Computed values

Nb on B's site in cubic BAs [F-43m] was studied in HSE06, where its nearest-neighbour Nb–As distance, charge state +2 equals 2.35 angstrom, its off-center distance of the Nb dopant, charge state +2 equals 0.97 angstrom, its nearest-neighbour Nb–As distance, charge state +1 equals 2.37 angstrom, its off-center distance of the Nb dopant, charge state +1 equals 1.12 angstrom, its nearest-neighbour Nb–B distance, charge state 0 equals 2.12 angstrom and its off-center distance of the Nb dopant, charge state 0 equals 2.04 angstrom.